Simulation summary

According to r2SCAN+rVV10, the etch step (*Si)SiHCl2 + HF(g) → *SiH + SiHCl2F(g) (HF breaking the last Si-Si back bond) on H-covered Si(111) with one adatom bound to each topmost Si (1.15 nm² surface cell) (remark: its k-points omit Γ, so the gap may be too wide) has a vacuum-aligned lowest unoccupied level of the product slab, free of gaseous products of -3.62 eV.
According to HSE06 (relaxed in HSE06), one N atom replacing one O atom in amorphous In-Ga-Zn oxide (In:Ga:Zn atomic ratio 2:2:1) (where the host O had one 1.86 Å bond to Ga and two bonds to In of 2.09 and 2.23 Å) (remark: a learned potential made the glass; not checked against measurements, and a related check on crystals missed; one site in one model; includes a lasting rearrangement of the glass) has a (0/1+) donor level below the conduction band of 1.12 eV, a (1−/1+) transition level above the valence band of 1.83 eV and a (0/1+) donor level above the valence band of 1.67 eV.